{"formula": "Ca4AsBiO", "sg": "I4mm", "xc": "DFT-LDA", "theoretical band gap [eV]": 1.01}
{"formula": "La2ZnSi", "sg": "Pmc21", "xc": "HSEsol+SOC", "volume [Å³ per atom]": 26.1}